DFT results

Within r2SCAN, M-TaSmO$_4$ is found to have an electron mass 14° off the c-axis of 0.95 mₑ, an electron effective mass along b of 1.5 mₑ and a m$_e$* at 14° from the (100) plane normal of 1.7 mₑ.